trigonal K3Na4Mn12Ga4As12Te4 (P-3m1, trigonal) by DFT-r2SCAN -> bulk elastic modulus 33 GPa
tetragonal Dy5S4F7 (I4/mmm, tetragonal) by r²SCAN+rVV10 -> atomic volume 14.4 A^3/atom
Zn6(BF4)2As3F (P31m) by DFT-HSE06 -> theoretical energy band gap 1.72 eV
trigonal In4C6Te5 (P3m1, trigonal), temperature: 300 by r²SCAN+rVV10 -> four-phonon scattering fraction for heat-carrying modes at 300 K from the Boltzmann transport equation with r2SCAN 3.8 %, phonon MFP at 50% of cumulative κL at 300 K from the Boltzmann transport equation with r2SCAN 156.2 nm
monoclinic Sr2Bi2ZnTi3O12 (C2, monoclinic) by DFT-r2SCAN -> modulus of elasticity in shear 50 GPa, E 130 GPa
orthorhombic Os2O3Br4 (Pmmm, orthorhombic) by r²SCAN+rVV10 -> mass density 6.70 g/cm3, energy above the lowest-energy combination of other phases 8 meV/atom, cohesive energy of the solid 4.16 eV atom⁻¹, electronic density of states at the Fermi level N(EF) 0.54 per eV per atom
tetragonal barium lead oxide BaPb4O5 (P4/n, tetragonal) by HSEsol, of the electrons alone, at long wavelengths -> index of refraction (n) 2.221, refractive index anisotropy (Δn) 0.096
Y2Si2O7 (Fd-3m) by DFT-r2SCAN -> net magnetic moment μ 0.00 μB/atom
half-Heusler MgAuSn (F-43m) by DFT-r2SCAN -> ΔHf -0.47 eV atom⁻¹
Er2O2(SO4) (C2/c) by DFT-r2SCAN -> r2SCAN full-QHA average linear CTE at 300 K 11.1 ×10⁻⁶ K⁻¹, degree of cancellation of the positive thermal expansivity contribution by negative-γ phonon modes at T = 300 K (r2SCAN meta-GGA) 0.00 %, r2SCAN mismatch in average coefficient of linear thermal expansion at 300 K against a target of 17 × 10⁻⁶/K 6.6 ×10⁻⁶ K⁻¹
hexagonal ordered Ge0.5Si0.5 (P-6m2, hexagonal) by DFT-HSE06 -> theoretical minimum direct band gap 1.09 eV, theoretical SOC-corrected band gap 0.85 eV, mass density 3.91 g/cm3, energy above the lowest-energy combination of other phases 27 meV/atom [lab value: Ge0.5Si0.5 (alloy, amorphous): optical gap 1.43 eV (film, hydrogenated a-Si,Ge:H, about 50 at.% Ge, magnetron sputtered, Tauc plot)]
KCaVO4 (P21/c) by DFT-HSE06 -> theoretical minimum direct band gap 5.72 eV, mass density 2.52 g/cm3, energy above the lowest-energy combination of other phases 47 meV/atom
orthorhombic silver telluride AgTe (Pbca, orthorhombic), (121) surface by r²SCAN+rVV10 -> surface energy γ 0.43 J/m²
ScNbN2 (R-3m) by DFT-PBEsol -> atomic volume 10.7 A^3/atom
hexagonal copper rhodium oxide CuRhO2 (P6_3/mmc, hexagonal) by r²SCAN with the gap of HSE06, with independent particles -> extinction coefficient κ of the film at a wavelength of 248 nm 1.53, real part of the film's complex refractive index at 248 nm 2.91
orthorhombic zirconium molybdenum carbide Zr2MoC3 (Immm, orthorhombic) by DFT-r2SCAN -> mass density 7.25 g/cm3, energy above the lowest-energy combination of other phases 107 meV/atom, cohesive energy of the solid 7.26 eV atom⁻¹, electronic density of states at the Fermi level N(EF) 0.34 per eV per atom
trigonal CuSbTe2 (copper antimony ditelluride) (P3m1, trigonal), temperature: 300, bands: hse06, carriers: holes, doping: 19 by strained cells' levels (r²SCAN, without spin-orbit coupling) -> hole deformation potential 2.7 eV
trigonal potassium zinc aluminum arsenide KZnAlAs2 (P3m1, trigonal) by r²SCAN+rVV10 -> modulus of elasticity in shear 31 GPa, E 76 GPa
monoclinic BeB2O4 (P2_1/c, monoclinic) by DFT-r2SCAN -> bulk elastic modulus 203 GPa
orthorhombic C4H4BBr (P2_12_12, orthorhombic) by r²SCAN+D4 -> theoretical energy band gap 1.72 eV
orthorhombic ordered InAs0.25P0.75 (Pmn2_1, orthorhombic), (120) surface by r²SCAN+rVV10 -> surface energy γ 0.72 J/m²
tetragonal Cu2BeSiSe4 (I-4, tetragonal), temperature: 300 by Boltzmann equation in PET-MAD, on a structure that the potential relaxed and DFT didn't -> mean lattice thermal conductivity κL at 300 K (BTE, machine learning potential) 5.80 W m⁻¹ K⁻¹, lattice contribution to the thermal conductivity at 300 K, maximum over all directions (Boltzmann transport, machine-learnt potential) 5.87 W m⁻¹ K⁻¹, smallest principal value of the MLIP-based BTE lattice thermal conductivity tensor at 300 K 5.76 W m⁻¹ K⁻¹, MLIP-based Boltzmann-transport lattice thermal conductivity anisotropy (highest/lowest direction) at 300 K 1.02, average isotopically pure lattice thermal conductivity at 300 K (BTE, machine-learning potential) 5.86 W m⁻¹ K⁻¹, phonon ⟨Γ/ω⟩ at 300 K (MLIP, BTE) 1.72 %
hexagonal Ge2ON2 (P-62m, hexagonal) by DFT-r2SCAN -> ΔHf -0.61 eV atom⁻¹
Ge5S6 (C2/m) by r²SCAN+D4 -> theoretical Kane parameter Ep for the transition across the lowest direct bandgap 2.15 eV
cubic Sr4In3Ga4Al3Ge13 (P-43n, cubic) by DFT-r2SCAN -> theoretical energy band gap 0.00 eV
beta-germanium nitride by DFT-HSE06 -> net magnetic moment μ 0.00 μB/atom
tetragonal LiAlO2 (lithium aluminum oxide) (P-4m2, tetragonal) by DFT-r2SCAN -> mass density 2.78 g/cm3, cohesive energy of the solid 5.62 eV atom⁻¹ [lab value: LiAlO2 (phase not stated): density 2.55 g/cm³]
Ag4Bi3 (Immm) by vdW-DF3-opt2 -> ΔHf 0.12 eV atom⁻¹
monoclinic La2(SeO3)3 (lanthanum selenite) (Cc, monoclinic) by DFT-r2SCAN -> bulk elastic modulus 57 GPa
monoclinic hafnium iridium boride HfIr2B2 (Cc, monoclinic) by DFT-r2SCAN -> modulus of elasticity in shear 137 GPa, E 352 GPa
tetragonal Ag2MgGeTe4 (I-4, tetragonal), temperature: 300 by DFT-r2SCAN -> lattice thermal conductivity along the most conductive direction at 300 K (BTE, r2SCAN) 1.06 W m⁻¹ K⁻¹, isotopically pure average lattice thermal conductivity at 300 K (r2SCAN, BTE) 1.06 W m⁻¹ K⁻¹, four-phonon scattering fraction for heat-carrying modes at 300 K from the Boltzmann transport equation with r2SCAN 25.3 %, phonon MFP at 50% of cumulative κL at 300 K from the Boltzmann transport equation with r2SCAN 52.3 nm, κL along a at 300 K (BTE, r2SCAN) 1.06 W m⁻¹ K⁻¹, r2SCAN lattice thermal conductivity κL in the b direction at 300 K from the phonon Boltzmann equation 1.06 W m⁻¹ K⁻¹
cubic SnSF (P2_13, cubic) by DFT-r2SCAN -> atomic volume 19.2 A^3/atom